Within RPBE//rev-vdW-DF2, AlH(CH3)2 adsorbed on Al-terminated Ni2Al3(10-11) (remark: the same calculation in rev-vdW-DF2 missed its lab check on binding energies) is found to have a harmonic free energy of adsorption at 10 Pa (200 °C) of -0.03 eV, a harmonic free energy of adsorption at 10 Pa (300 °C) of 0.22 eV and a harmonic free energy of adsorption at 10 Pa (400 °C) of 0.48 eV. Al(CH3)ClI adsorbed on Al/Cu-terminated η2-CuAl(001) (axes b < c < a) was studied in r2SCAN+rVV10//rev-vdW-DF2 (remark: the same calculation in rev-vdW-DF2 missed its lab check on binding energies), where its harmonic free energy of adsorption at 10 Pa (200 °C) equals -0.92 eV, its harmonic free energy of adsorption at 10 Pa (300 °C) equals -0.64 eV and its harmonic free energy of adsorption at 10 Pa (400 °C) equals -0.37 eV. (C5H5)Al(N(CH₃)₂)2 adsorbed on RuAl(110) with mixed Al/Ru termination was studied in RPBE//rev-vdW-DF2 (remark: the same calculation in rev-vdW-DF2 missed its lab check on binding energies; an adsorbate's ring lies on the surface, and has nearly left its metal), where its harmonic free energy of adsorption at 10 Pa (200 °C) equals 0.34 eV, its harmonic free energy of adsorption at 10 Pa (300 °C) equals 0.72 eV and its harmonic free energy of adsorption at 10 Pa (400 °C) equals 1.09 eV. H₂O adsorbed on the Al/Cu-terminated (101) surface of θ-CuAl₂ was studied in r2SCAN+rVV10//rev-vdW-DF2 (remark: the same calculation in rev-vdW-DF2 missed its lab check on binding energies), where its harmonic free energy of adsorption at 10 Pa (200 °C) equals 0.44 eV, its harmonic free energy of adsorption at 10 Pa (300 °C) equals 0.66 eV and its harmonic free energy of adsorption at 10 Pa (400 °C) equals 0.88 eV.